Calculated properties

Compound	Functional	Remark	E_bind at the most favourable binding site, free-atom reference, positive when bound [eV]	Energy at the top of the pass-through barrier, relative to the atom far from the sheet [eV]	ΔE_min (ref. adatom on pristine sheet) [eV]	Energy difference between the penetration transition state and an adatom on the pristine sheet, positive if the transition state is higher [eV]
single Rh atom on freestanding graphene with a double vacancy	RPBE on r2SCAN+rVV10 geometries	the same calculation in r2SCAN+rVV10 missed its lab check	5.51	-4.63	-4.60	-3.73